Computed values

Calculations on BaAl₂ZrO₆ [C2/c] with r²SCAN yield a formation energy per atom of -3.4 eV atom⁻¹.
Calculations on LaY3Hf2Ta2N10 [Amm2] with a learned potential, on a structure that the potential relaxed and DFT didn't yield an equilibrium volume V0 from ML force field relaxation only (no DFT relaxation) of 13.02 Å³/atom, a MLFF formation energy E_form of the MLFF-optimised structure without DFT re-optimisation of -1.620 eV atom⁻¹ and an energy relative to competing phases from a machine-learning potential, on a geometry optimized with the potential but not with DFT of 47 meV atom⁻¹.
Calculations on RbSr3Cu11AuO16 [Imm2] with HSE06 yield a mass density of 5.42 g/cm3 and an energy above the lowest-energy combination of other phases of 37 meV atom⁻¹.
Calculations on the (130) surface of RbCuHfSeS2 [Cmcm] with r²SCAN yield a specific surface energy of 0.4 J/m².
With r²SCAN, we obtain for ZnSc₄Hf(AsO₄)₆ [Cm] an incompressibility of 46 GPa.
With r2SCAN+rVV10, we obtain for CaP₂O₆N₂H₆ [P2₁/c] a volume of 10 Å³/atom.
With r2SCAN+rVV10, we obtain for Sr₅Te₂S₃ [R3̄m] a volume of 31 Å³/atom.
With DD-r2SCANH with spin-orbit coupling, we obtain for Zn2Al3Sb3Te2 [C2] a minimum direct energy gap less the fundamental gap with the dielectric-dependent hybrid DD-r²SCANH of 0.19 eV.
Calculations on Zn₆(IO₆)₂(O₂) [P1̄] with r²SCAN (remark: the magnetic order is undecided) yield a net spin moment of 0.0 μB per atom.
Calculations on the NiCuZnGa(110) surface [F4̄3m] with the study of adsorption in HSE06 (starting from r2SCAN's structures) yield a HSE06 adsorption energy of H of -0.31 eV.
Calculations on Ca₂TiO₄ [Pbam] with HSE06 yield a volume of 12 Å³/atom.
With r²SCAN, we obtain for RuIn₂Sn [P4₂/mnm] a computed band-gap energy of 0.0 eV.
With r²SCAN, we obtain for RuB₁₄₄O₂₃ [P3m1] a volume of 7 Å³/atom.
With PBEsol, we obtain for the (170) surface of CaLaGe3 [Cmcm] a work function of 3.6 eV.
Calculations on Ti5N6 [Cmme] with r²SCAN yield a shear modulus of 162 GPa and a Young's modulus of 397 GPa.
Calculations on MgAuAl [F4̄3m] with r²SCAN yield a shear modulus of 29.1 GPa and a Young's modulus of 78.2 GPa.
Calculations on NaHg2AlO4 [P2/c] with HSE06 yield a computed band-gap energy of 3.1 eV.
Calculations on the SrSn₅As₄(001) surface [P2/m] with r²SCAN yield a work function of 4.0 eV.
With r²SCAN, we obtain for Ag4ZrSnS6 [P3] an incompressibility of 70 GPa.
With r²SCAN, we obtain for Se₂S [C2] a computed direct band gap of 1.92 eV.
With r²SCAN, we obtain for the (001) surface of RhSb [Pnma] a work function of 4.7 eV.
With r²SCAN, we obtain for the (11-22) surface of Y5Ge3C [P63/mcm] a specific surface energy of 1.2 J/m².
Calculations on Ba₂Zn₂As₂O [P4̄m2] with r2SCAN+rVV10 yield a mass density of 5.84 g/cm3, an energy above the lowest-energy combination of other phases of 56 meV atom⁻¹ and a crystal binding energy relative to isolated atoms of 3.77 eV atom⁻¹.
Calculations on Hf₆Sn₃C₄ [P6̄m2] with r²SCAN yield a net spin moment of 0.0 μB per atom.
With r²SCAN, we obtain for Fe₃Zn [Fm3̄m] a mass density of 7.96 g/cm3, an energy above the lowest-energy combination of other phases of 55 meV atom⁻¹, a crystal binding energy relative to isolated atoms of 3.82 eV atom⁻¹ and a Fermi-level density of states of 0.37 per eV per atom.
With r²SCAN, we obtain for the Mg₂₇Cd₈SnTe₃₆(111̄) surface [Pm] (remark: may be polar) a specific surface energy of 0.4 J/m².
With r2SCAN0, we obtain for BiMg₁₅ScSi₇O₃₂ [Cm] a computed band-gap energy of 5.6 eV.
With r²SCAN, we obtain for the MgZnS₂(120) surface [Pna2₁] a specific surface energy of 0.6 J/m².
With r²SCAN, we obtain for Cs₂Ba₂TiNb₂O₁₀ [Cmce] an incompressibility of 56 GPa.
With r²SCAN, we obtain for MnCo₂Ir₅ [Amm2] an incompressibility of 273 GPa.
With r2SCAN+rVV10, we obtain for Ba2PdH4 [P1] a formation energy per atom of -0.6 eV atom⁻¹.
Calculations on La₁₇GdO₂₄Cl₆ [P2/m] with HSE06, on the structure from r2SCAN, of the electrons alone, at long wavelengths yield a refractive index n of 1.932 and an optical birefringence of 0.154.